Relaxed structures from a DFT study of ScBr3 adsorbed on Al/Sc-terminated Al3Sc(111) precovered with 8.6 CH3 per nm²

They can include metastable forms and reference structures, such as a clean host or a free molecule. Learned potentials proposed many of the starting structures, and made any amorphous part.

A slab (Al48Br3C10H30Sc17), relaxed in rev-vdW-DF2 with the first 32 atoms held:
108
Lattice="11.5808 0 0 -5.7904 10.0292 0 0 0 25" pbc="T T F"
Sc 0 0 6
Al 2.895 0 6
Sc 5.79 0 6
Al 8.686 0 6
Al -1.448 2.507 6
Al 1.448 2.507 6
Al 4.343 2.507 6
Al 7.238 2.507 6
Sc -2.895 5.015 6
Al 0 5.015 6
Sc 2.895 5.015 6
Al 5.79 5.015 6
Al -4.343 7.522 6
Al -1.448 7.522 6
Al 1.448 7.522 6
Al 4.343 7.522 6
Al 1.448 0.836 8.364
Al 4.343 0.836 8.364
Al 7.238 0.836 8.364
Al 10.133 0.836 8.364
Sc 0 3.343 8.364
Al 2.895 3.343 8.364
Sc 5.79 3.343 8.364
Al 8.686 3.343 8.364
Al -1.448 5.85 8.364
Al 1.448 5.85 8.364
Al 4.343 5.85 8.364
Al 7.238 5.85 8.364
Sc -2.895 8.358 8.364
Al 0 8.358 8.364
Sc 2.895 8.358 8.364
Al 5.79 8.358 8.364
Sc 8.695 1.648 10.745
Al 0.018 1.653 10.748
Sc 2.911 1.698 10.744
Al 5.803 1.657 10.654
Al -1.48 4.174 10.747
Sc -0.031 6.692 10.744
Al -1.449 9.214 10.659
Al 1.426 9.195 10.652
Al 1.453 4.21 10.751
Al 4.341 4.167 10.787
Al 7.252 4.205 10.762
Al -2.881 6.697 10.787
Al 2.907 6.664 10.757
Sc 5.789 6.689 10.776
Al -4.368 9.197 10.757
Al 4.325 9.206 10.79
Al 7.114 2.44 12.883
Al 1.447 7.668 12.882
Al -2.784 9.966 12.888
Sc 5.783 0.004 13.083
Al 1.372 2.437 13.06
Al -1.479 2.618 13.064
Al 0.093 4.993 13.064
Al 5.913 4.969 13.1
Al 4.224 7.442 13.095
Al -4.366 7.669 13.096
Sc 11.56 0.019 13.217
Al 4.363 2.551 13.223
Sc -2.878 5.035 13.224
Sc 2.893 4.997 13.219
Al -1.492 7.528 13.21
Al 2.91 10.004 13.232
C 1.121 1.622 14.959
C 9.509 3.232 14.962
C 6.816 5.003 14.993
C 0.924 5.186 14.96
C 3.801 6.641 14.989
C -4.859 8.432 14.988
C 9.253 0.036 15.212
C 4.02 3.001 15.201
C -1.724 7.005 15.187
H 0.254 1.045 15.324
H 6.04 1.043 15.263
H -2.144 4.268 15.334
H 1.862 4.736 15.325
H 3.875 5.581 15.298
H 7.699 5.593 15.303
H 5.769 8.904 15.294
H 0.768 9.284 15.261
H -1.041 9.728 15.259
H 2.007 1.123 15.377
H 8.633 2.709 15.37
H 0.907 6.206 15.37
H 1.016 2.569 15.513
H -1.201 2.847 15.518
H 6.915 4.011 15.456
H 0.162 4.619 15.521
H 6.003 5.506 15.539
H 2.892 7.048 15.455
H 4.643 7.095 15.531
H 6.689 7.476 15.53
H -4.051 9.013 15.456
C -0.008 10.028 15.499
H 10.22 0.399 15.592
H 3.783 2.022 15.647
H 3.223 3.658 15.583
H -1.895 5.987 15.569
H -0.759 7.289 15.637
H -2.484 7.65 15.647
H 8.522 0.725 15.666
H 4.958 3.337 15.663
H 3.29 9.082 15.668
Sc -0.017 10.025 17.728
Br 3.296 0.041 18.059
Br 7.046 2.119 18.076
Br 1.179 7.857 18.07

A slab (Al48Br3C10H30Sc17), relaxed in rev-vdW-DF2 with the first 32 atoms held:
108
Lattice="11.5808 0 0 -5.7904 10.0292 0 0 0 25" pbc="T T F"
Sc 0 0 6
Al 2.895 0 6
Sc 5.79 0 6
Al 8.686 0 6
Al -1.448 2.507 6
Al 1.448 2.507 6
Al 4.343 2.507 6
Al 7.238 2.507 6
Sc -2.895 5.015 6
Al 0 5.015 6
Sc 2.895 5.015 6
Al 5.79 5.015 6
Al -4.343 7.522 6
Al -1.448 7.522 6
Al 1.448 7.522 6
Al 4.343 7.522 6
Al 1.448 0.836 8.364
Al 4.343 0.836 8.364
Al 7.238 0.836 8.364
Al 10.133 0.836 8.364
Sc 0 3.343 8.364
Al 2.895 3.343 8.364
Sc 5.79 3.343 8.364
Al 8.686 3.343 8.364
Al -1.448 5.85 8.364
Al 1.448 5.85 8.364
Al 4.343 5.85 8.364
Al 7.238 5.85 8.364
Sc -2.895 8.358 8.364
Al 0 8.358 8.364
Sc 2.895 8.358 8.364
Al 5.79 8.358 8.364
Al 4.284 4.262 10.58
Sc 2.86 1.647 10.685
Al 5.74 1.642 10.746
Al -2.874 6.663 10.723
Sc 5.815 6.713 10.694
Al -4.345 9.207 10.688
Al -0.031 1.681 10.752
Sc 8.666 1.677 10.841
Al -1.481 4.16 10.806
Al 7.151 4.172 10.787
Sc 0.003 6.648 10.76
Al 2.888 6.642 10.814
Al -1.473 9.16 10.795
Al 1.397 9.187 10.805
Al 4.292 9.166 10.781
Al 1.495 4.196 10.926
Al 4.248 2.794 12.746
Al -4.253 7.597 12.899
Al 7 2.461 13.024
Al -2.973 9.997 13.042
Sc 11.565 0.001 13.08
Al 1.588 2.524 13.148
Al 5.603 5.059 13.091
Al -1.484 7.438 13.099
Al 1.484 7.474 13.118
Al 4.373 7.5 13.07
Al 2.774 10.006 13.137
Al -0.011 4.963 13.203
Sc 8.549 4.987 13.181
Sc 5.627 0.001 13.387
Al 10.083 2.525 13.364
Sc 2.695 5.019 14.45
C 5.956 2.091 14.804
C -0.392 1.499 14.901
H 5.041 1.469 14.924
C 6.611 5.256 14.886
C 5.066 8.222 14.889
H 0.513 0.852 14.982
H 5.549 3.091 14.984
C 9.082 3.527 15.01
C 8.339 0.262 15.147
C 2.4 2.71 15.104
H 7.561 5.794 15.076
C 1.862 7.265 15.125
H 2.574 1.625 15.196
H 5.945 7.673 15.243
H 5.274 9.263 15.172
H 8.066 3.266 15.324
H -2.36 4.598 15.278
C 0.285 4.967 15.282
H 5.877 5.936 15.331
H 2.358 8.216 15.303
H 8.469 1.318 15.388
H -0.003 2.405 15.371
H 3.396 3.117 15.362
H 10.469 1.091 15.622
H -0.217 4.063 15.633
H 6.631 4.401 15.569
H -0.365 5.804 15.576
H 0.896 7.321 15.635
H 4.253 7.949 15.577
H 1.59 9.986 15.572
H 6.571 1.841 15.68
Sc -2.863 8.379 15.672
H 3.314 9.735 15.702
H 9.716 3.046 15.761
H 2.492 6.591 15.75
H 1.743 2.953 15.951
H 1.145 5.059 15.973
Br -0.621 9.36 16.249
C 3.74 5.102 16.486
H 4.505 4.312 16.584
H 4.232 6.049 16.764
Br -2.604 6.407 17.199
Br -4.25 9.815 17.175
H 2.996 4.893 17.278

A slab (Al48Br3C10H30Sc17), relaxed in rev-vdW-DF2 with the first 32 atoms held:
108
Lattice="11.5808 0 0 -5.7904 10.0292 0 0 0 25" pbc="T T F"
Sc 0 0 6
Al 2.895 0 6
Sc 5.79 0 6
Al 8.686 0 6
Al -1.448 2.507 6
Al 1.448 2.507 6
Al 4.343 2.507 6
Al 7.238 2.507 6
Sc -2.895 5.015 6
Al 0 5.015 6
Sc 2.895 5.015 6
Al 5.79 5.015 6
Al -4.343 7.522 6
Al -1.448 7.522 6
Al 1.448 7.522 6
Al 4.343 7.522 6
Al 1.448 0.836 8.364
Al 4.343 0.836 8.364
Al 7.238 0.836 8.364
Al 10.133 0.836 8.364
Sc 0 3.343 8.364
Al 2.895 3.343 8.364
Sc 5.79 3.343 8.364
Al 8.686 3.343 8.364
Al -1.448 5.85 8.364
Al 1.448 5.85 8.364
Al 4.343 5.85 8.364
Al 7.238 5.85 8.364
Sc -2.895 8.358 8.364
Al 0 8.358 8.364
Sc 2.895 8.358 8.364
Al 5.79 8.358 8.364
Al 0.004 1.645 10.627
Sc 2.88 1.651 10.745
Al 5.801 1.652 10.749
Al 1.451 4.226 10.74
Sc 5.766 6.642 10.703
Al -4.352 9.178 10.692
Al -1.448 9.22 10.703
Al 1.441 9.187 10.72
Al 4.343 9.195 10.733
Sc 8.707 1.673 10.79
Al 4.309 4.139 10.759
Al -1.458 4.178 10.786
Al 7.261 4.19 10.757
Al -2.895 6.668 10.767
Sc -0.016 6.722 10.794
Al 2.913 6.671 10.759
Al 1.284 2.509 12.843
Al -4.405 7.629 12.897
Sc 0.021 0.041 13.045
Al 7.153 2.415 13.056
Al 4.249 2.531 13.123
Al 5.883 4.941 13.061
Al 0.121 5.048 13.09
Al 4.364 7.46 13.11
Al 1.451 7.679 13.058
Sc 0.016 10.027 13.125
Al 3.074 10.007 13.06
Al -1.407 2.65 13.161
Sc -2.895 5.036 13.242
Sc 2.912 5.03 13.209
Al -1.617 7.54 13.152
Al -2.894 10.001 13.226
C 9.912 0.034 14.928
C 6.743 1.555 14.945
C 0.798 8.406 14.94
C 3.658 3.132 15.027
C 0.997 4.941 14.988
C 6.619 5.09 15.004
C -1.911 3.375 15.062
C -2.041 6.852 15.091
C 3.962 6.854 15.06
H 5.066 9.502 15.113
C 2.031 0.104 15.206
H 5.813 1.011 15.218
H -0.152 8.936 15.17
H 1.913 5.456 15.328
H 1.085 0.658 15.361
H 2.731 2.648 15.365
H 1.028 3.923 15.402
H 3.584 4.164 15.403
H -1.986 4.435 15.36
H 7.562 4.638 15.355
H 3.98 5.814 15.418
H 6.559 6.096 15.443
H -3.005 6.412 15.38
H 0.632 7.432 15.422
H 7.569 1.043 15.458
H 9.991 0.994 15.453
H 6.608 2.514 15.472
H 5.858 4.483 15.52
H 3.09 7.34 15.514
H -2.109 7.874 15.503
H 1.574 8.912 15.53
H -3.802 9.082 15.539
H 3.42 9.455 15.52
H 2.892 0.666 15.611
H 4.478 2.713 15.633
H 8.858 2.841 15.572
H -0.974 3.067 15.557
H 0.218 5.466 15.559
H 4.849 7.286 15.551
H -1.266 6.362 15.693
Sc 1.916 0.096 17.6
Br 4.352 0.061 18.021
Br 0.687 2.198 17.996
Br 6.46 8.028 17.968

A slab (Al48Br3C10H30Sc17), relaxed in rev-vdW-DF2 with the first 32 atoms held:
108
Lattice="11.5808 0 0 -5.7904 10.0292 0 0 0 25" pbc="T T F"
Sc 0 0 6
Al 2.895 0 6
Sc 5.79 0 6
Al 8.686 0 6
Al -1.448 2.507 6
Al 1.448 2.507 6
Al 4.343 2.507 6
Al 7.238 2.507 6
Sc -2.895 5.015 6
Al 0 5.015 6
Sc 2.895 5.015 6
Al 5.79 5.015 6
Al -4.343 7.522 6
Al -1.448 7.522 6
Al 1.448 7.522 6
Al 4.343 7.522 6
Al 1.448 0.836 8.364
Al 4.343 0.836 8.364
Al 7.238 0.836 8.364
Al 10.133 0.836 8.364
Sc 0 3.343 8.364
Al 2.895 3.343 8.364
Sc 5.79 3.343 8.364
Al 8.686 3.343 8.364
Al -1.448 5.85 8.364
Al 1.448 5.85 8.364
Al 4.343 5.85 8.364
Al 7.238 5.85 8.364
Sc -2.895 8.358 8.364
Al 0 8.358 8.364
Sc 2.895 8.358 8.364
Al 5.79 8.358 8.364
Al 4.284 4.261 10.581
Sc 2.86 1.647 10.685
Al 5.74 1.642 10.746
Al -2.874 6.662 10.723
Sc 5.815 6.713 10.694
Al -4.345 9.206 10.688
Al -0.03 1.68 10.752
Sc 8.667 1.678 10.84
Al -1.481 4.16 10.807
Al 7.151 4.171 10.788
Sc 0.003 6.647 10.761
Al 2.888 6.642 10.813
Al -1.473 9.16 10.795
Al 1.397 9.186 10.806
Al 4.292 9.166 10.781
Al 1.495 4.196 10.925
Al 4.249 2.793 12.746
Al -4.253 7.596 12.899
Al 7 2.46 13.024
Al -2.973 9.996 13.044
Sc 11.566 0 13.081
Al 1.588 2.524 13.149
Al 5.603 5.058 13.091
Al -1.484 7.437 13.099
Al 1.486 7.472 13.118
Al 4.372 7.5 13.07
Al 2.775 10.006 13.136
Al -0.009 4.963 13.204
Sc 8.549 4.987 13.181
Al 10.084 2.524 13.364
Sc -0.163 10.028 13.387
Sc 2.696 5.017 14.456
C 5.956 2.089 14.805
C -0.392 1.497 14.901
H 5.045 1.461 14.927
C 6.61 5.251 14.887
C 5.067 8.22 14.889
H 0.513 0.85 14.983
H 5.541 3.087 14.983
C 9.084 3.528 15.01
C 8.339 0.261 15.145
C 2.399 2.706 15.104
H 7.559 5.789 15.078
C 1.864 7.266 15.126
H 2.57 1.621 15.202
H 5.944 7.667 15.243
H 5.278 9.259 15.173
H 8.068 3.267 15.323
H -2.358 4.598 15.278
C 0.286 4.968 15.283
H 5.876 5.93 15.334
H 2.356 8.218 15.302
H 8.469 1.318 15.384
H -0.003 2.403 15.371
H 3.396 3.112 15.362
H 10.469 1.09 15.622
H -0.216 4.064 15.634
H 6.629 4.394 15.567
H -0.366 5.805 15.574
H 0.897 7.32 15.637
H 4.253 7.948 15.577
H 1.59 9.986 15.572
H 6.573 1.844 15.682
Sc -2.864 8.379 15.675
H 3.314 9.735 15.7
H 9.718 3.046 15.761
H 2.495 6.594 15.752
H 1.742 2.954 15.951
H 1.144 5.063 15.975
Br -0.619 9.355 16.25
C 3.739 5.102 16.491
H 4.498 4.308 16.593
H 4.237 6.048 16.764
Br -2.609 6.405 17.2
Br -4.251 9.813 17.178
H 2.993 4.904 17.284

A slab (Al48Br3C10H30Sc17), relaxed in rev-vdW-DF2 with the first 32 atoms held:
108
Lattice="11.5808 0 0 -5.7904 10.0292 0 0 0 25" pbc="T T F"
Sc 0 0 6
Al 2.895 0 6
Sc 5.79 0 6
Al 8.686 0 6
Al -1.448 2.507 6
Al 1.448 2.507 6
Al 4.343 2.507 6
Al 7.238 2.507 6
Sc -2.895 5.015 6
Al 0 5.015 6
Sc 2.895 5.015 6
Al 5.79 5.015 6
Al -4.343 7.522 6
Al -1.448 7.522 6
Al 1.448 7.522 6
Al 4.343 7.522 6
Al 1.448 0.836 8.364
Al 4.343 0.836 8.364
Al 7.238 0.836 8.364
Al 10.133 0.836 8.364
Sc 0 3.343 8.364
Al 2.895 3.343 8.364
Sc 5.79 3.343 8.364
Al 8.686 3.343 8.364
Al -1.448 5.85 8.364
Al 1.448 5.85 8.364
Al 4.343 5.85 8.364
Al 7.238 5.85 8.364
Sc -2.895 8.358 8.364
Al 0 8.358 8.364
Sc 2.895 8.358 8.364
Al 5.79 8.358 8.364
Al 0.008 1.629 10.637
Al 5.791 1.65 10.746
Sc 2.88 1.657 10.745
Al 1.45 4.245 10.731
Al 7.249 4.174 10.725
Sc 5.774 6.64 10.688
Al -2.895 6.653 10.74
Al -4.334 9.178 10.717
Al -1.455 9.215 10.711
Al 1.447 9.184 10.731
Al 4.367 9.195 10.75
Sc 8.701 1.665 10.791
Al 4.304 4.144 10.756
Al -1.454 4.171 10.775
Sc -0.024 6.728 10.824
Al 2.92 6.676 10.761
Al 1.292 2.559 12.826
Al 7.206 7.573 12.877
Al 7.13 2.401 13.038
Al 5.891 4.936 13.018
Sc 0.079 0.016 13.117
Al -1.4 2.619 13.127
Al 4.231 2.552 13.132
Al 0.079 5.066 13.14
Al 4.391 7.449 13.115
Al 1.47 7.678 13.056
Sc 0.004 10.028 13.131
Al 3.095 10.001 13.08
Al 2.888 0 13.221
Sc 2.9 5.041 13.221
Sc 8.673 4.957 13.184
Al -1.654 7.557 13.244
C 6.592 1.599 14.93
C 6.774 5.186 14.915
C 0.988 8.469 14.946
C 9.828 0.078 14.974
C 1.773 0.206 15.03
C 9.636 3.319 15.037
C 3.981 6.691 15.03
C 3.7 3.143 15.054
C 0.831 5.028 15.079
H 10.815 0.534 15.188
H 5.612 1.122 15.163
H 0.075 9.031 15.23
H 2.906 3.853 15.332
H 7.68 4.681 15.292
H 3.926 5.631 15.335
H 6.798 6.217 15.296
C -2.033 7.15 15.329
H -4.738 9.453 15.34
H 1.404 1.183 15.384
H 6.484 2.578 15.421
H -1.85 4.367 15.371
H 1.779 5.493 15.399
H 9.161 0.764 15.516
H 7.347 1.054 15.51
H 3.33 2.19 15.466
H -1.067 2.857 15.521
H 8.758 2.889 15.536
H 0.803 4.017 15.51
H 5.985 4.682 15.496
H 4.906 7.028 15.526
H 3.156 7.213 15.532
H 0.854 7.507 15.463
H -2.819 7.914 15.46
H 1.819 8.969 15.461
H 4.022 9.155 15.521
H 0.076 5.611 15.63
H -2.387 6.155 15.645
H 2.651 0.003 15.671
H 4.575 3.416 15.661
H -1.074 7.408 15.809
Sc -2.394 7.514 17.706
Br 6.731 7.636 17.913
Br -1.231 9.688 17.905
Br -1.287 5.512 18.593

A slab (Al48C10H30Sc16), relaxed in rev-vdW-DF2 with the first 32 atoms held:
104
Lattice="11.5808 0 0 -5.7904 10.0292 0 0 0 25" pbc="T T F"
Sc 0 0 6
Al 2.895 0 6
Sc 5.79 0 6
Al 8.686 0 6
Al -1.448 2.507 6
Al 1.448 2.507 6
Al 4.343 2.507 6
Al 7.238 2.507 6
Sc -2.895 5.015 6
Al 0 5.015 6
Sc 2.895 5.015 6
Al 5.79 5.015 6
Al -4.343 7.522 6
Al -1.448 7.522 6
Al 1.448 7.522 6
Al 4.343 7.522 6
Al 1.448 0.836 8.364
Al 4.343 0.836 8.364
Al 7.238 0.836 8.364
Al 10.133 0.836 8.364
Sc 0 3.343 8.364
Al 2.895 3.343 8.364
Sc 5.79 3.343 8.364
Al 8.686 3.343 8.364
Al -1.448 5.85 8.364
Al 1.448 5.85 8.364
Al 4.343 5.85 8.364
Al 7.238 5.85 8.364
Sc -2.895 8.358 8.364
Al 0 8.358 8.364
Sc 2.895 8.358 8.364
Al 5.79 8.358 8.364
Al 5.802 1.647 10.668
Al 0.019 1.653 10.742
Sc 2.911 1.699 10.75
Al -1.482 4.173 10.742
Al 1.454 4.211 10.743
Al 2.906 6.665 10.749
Al -4.366 9.198 10.746
Al -1.44 9.218 10.669
Al 1.418 9.2 10.665
Sc 8.696 1.647 10.752
Al 4.342 4.165 10.779
Al 7.253 4.203 10.756
Al -2.879 6.696 10.778
Sc -0.032 6.691 10.751
Sc 5.788 6.689 10.771
Al 4.324 9.206 10.78
Al 7.113 2.446 12.885
Al 1.453 7.665 12.881
Al -2.792 9.961 12.886
Al 1.367 2.442 13.057
Al -1.474 2.618 13.065
Al 0.093 4.984 13.063
Al 5.914 4.969 13.088
Al 4.223 7.443 13.082
Al -4.372 7.669 13.08
Sc 5.78 0.002 13.188
Sc 11.565 0.018 13.195
Al 4.369 2.562 13.224
Sc -2.877 5.04 13.209
Sc 2.893 5 13.201
Al -1.511 7.531 13.199
Al 2.916 9.991 13.244
C 1.125 1.623 14.967
C 9.503 3.204 14.975
C 6.814 5.009 14.995
C 0.908 5.199 14.972
C 3.806 6.625 14.986
C 6.707 8.434 14.984
C 9.252 0.025 15.236
C 4.004 3.017 15.206
C -1.762 6.952 15.169
H 0.281 1.008 15.323
H 8.653 2.615 15.348
H -2.242 4.231 15.338
H 1.876 4.81 15.329
H 3.872 5.564 15.291
H 7.705 5.586 15.304
H 5.761 8.922 15.287
H 2.036 1.151 15.363
H 6.905 4.006 15.437
H 0.837 6.228 15.353
H 2.892 7.039 15.436
H -4.052 9.006 15.438
H 0.989 2.565 15.522
H -1.191 2.882 15.545
H 0.178 4.597 15.539
H 6.003 5.515 15.538
H -1.761 5.919 15.546
H 4.649 7.08 15.525
H 6.662 7.475 15.52
C -0.05 9.982 15.467
H 10.153 0.529 15.614
H 3.909 2.003 15.625
H 3.123 3.56 15.579
H -0.848 7.399 15.59
H -2.604 7.483 15.628
H 8.408 0.583 15.67
H 4.895 3.463 15.664
H 3.427 9.048 15.672
H 6.124 0.908 15.872
H 0.589 9.182 15.887
H -1.06 9.839 15.892
